Computed values

We ran DFT (r2SCAN) on an O atom (bonded to 2 In and 1 Ga; 3.32 Å from the defect) at an O vacancy (charge 0; the missing O was bonded to 1 In, 2 Ga and 1 Zn; nearest metals Ga at 1.5 Å, Ga at 1.7 Å, Zn at 2.2 Å, In at 2.4 Å and Ga at 3.5 Å) in amorphous InGaZnO4 (remark: not checked against measurements; a learned potential made the glass; with the core hole its sign may differ) and found that its ΔEB(O 1s, initial state) with respect to the pristine-film O average is -0.07 eV and its change in the atom's initial-state O 1s binding energy on introducing the defect is 0.09 eV.